First-principles data

hexagonal CaZn<sub>2</sub>Al<sub>2</sub>Ge<sub>2</sub> in P-6m2; r2SCAN; mean atomic volume 20.5 Å³/atom
Zr2Ni2InBi in I-42d, temperature: 900, bands: hse06, carriers: electrons, doping: 19; AMSET without the carriers' screening of phonons (r²SCAN's bands fitted to HSE06's, with spin-orbit coupling); S (AMSET, n<sub>e</sub> = 10¹⁹ cm⁻³, T = 900 K) -259 μV/K; (S²σ)_max (n-type, T = 900 K, AMSET) 105.3 μW/(cm K²); n-type PF_max at 900 K (AMSET, best axis) 113.4 μW/(cm K²); AMSET peak σS² along the most favourable axis divided by σS² along the least favourable axis at equal n-type doping and 900 K 1.3; peak dimensionless figure of merit for electron carriers at 900 K with an assumed phonon thermal conductivity κ<sub>ph</sub> 2.25